Computed values

B20 CoSi (P213) / r2SCANh / formation energy per atom: -0.4 eV atom⁻¹; vs observed: formation enthalpy -100.5 kJ/mol (cubic)